r2SCAN meta-GGA predicts that monoclinic Ca₂Pd₆Sn [C2/m] has an elastic constant C11 of 153 GPa, an elastic constant C12 of 75.3 GPa, an elastic constant C13 of 79.3 GPa, an elastic constant C22 of 159 GPa, an elastic constant C23 of 91.9 GPa and an elastic constant C33 of 151 GPa.

HSE06 hybrid DFT predicts that Y2NpN4 [Pbam] has a theoretical minimum direct band gap of 2.63 eV.

r2SCAN meta-GGA predicts that orthorhombic Ba₂PdH₆ [Cmce] has an electron density-of-states effective mass of 1.2 m0, a CB effective density of states at 300 K of 3.2e+19 cm⁻³, a gap to the next-higher conduction band of 0.00 eV, a hole effective mass of 0.70 m0, a valence band DOS mass of 9.3 m0 and a VB effective density of states at 300 K of 7.2e+20 cm⁻³.

r2SCAN+rVV10 predicts that rhombohedral UHTeI [R3m] has a mean Bader charge on uranium atoms of 1.78 e, a mean Bader charge on hydrogen atoms of -0.57 e, a mean Bader charge on tellurium atoms of -0.71 e and a mean Bader charge on iodine atoms of -0.50 e.

r2SCAN meta-GGA gives Ca3CrN3 [P63/m] a mean Bader charge on calcium atoms of 1.41 e, a mean Bader charge on chromium atoms of 1.05 e and a mean Bader charge on nitrogen atoms of -1.67 e.

r2SCAN+rVV10 gives Ti3NbS8 [R-3m] an average Bader volume of Ti of 8.7 Å3, an average Bader volume of Nb of 11.8 Å3 and an average Bader volume of S of 25.0 Å3.

r2SCAN meta-GGA predicts that tetragonal YFeCuGe₂ [I4̄m2] has a formation energy from the elements of -0.48 eV per atom.

r2SCAN meta-GGA predicts that monoclinic Mg₂Cu₂Zn [C2/c] has a minimum Cu–Zn interatomic distance of 2.41 angstrom and a minimum Mg–Cu interatomic distance of 2.72 angstrom.

r2SCAN meta-GGA predicts that monoclinic chromium sesquiselenide [C2/m] has a compression modulus of 72 GPa.

r2SCAN+U shifted to the HSE06 gap predicts that monoclinic YMn₂AlO₂(BO₃)₂ [Pc] has a RI (long-wavelength limit) of 1.78, an ε∞ of 3.18, a n at 589 nm of 1.81, a birefringence in the long-wavelength limit of 0.041, a birefringence at 589 nm of 0.044 and an Abbe number of 52.

r2SCAN+U gives orthorhombic LaTiF₆ [Immm] a formation energy from the elements of -4.00 eV per atom.

r2SCAN+U predicts that trigonal RbFeOsO₆ [P312] has a net magnetic moment μ of 0.00 μB/atom.

r2SCAN meta-GGA predicts that V6MnFe5 [Immm] has a mean Bader charge on vanadium atoms of 0.76 e, a mean Bader charge on manganese atoms of -0.59 e and a mean Bader charge on iron atoms of -0.79 e.

r2SCAN meta-GGA gives tetragonal Ni₆GaGe [P4/mmm] an average volume per atom of 11.1 Å³ per atom.

r2SCAN+rVV10 shifted to the HSE06 gap predicts that monoclinic PbHS [P2₁/c] has a RI (589 nm, ⊥ bc plane) of 2.54, a RI at 589 nm (along c) of 3.48 and a refractive index nb at 589 nm of 3.49.

r2SCAN meta-GGA gives Ca2Ag3InGe4 [P-4m2] a mean Bader charge on calcium atoms of 1.45 e, a mean Bader charge on silver atoms of -0.45 e, a mean Bader charge on indium atoms of 0.36 e and a mean Bader charge on germanium atoms of -0.48 e.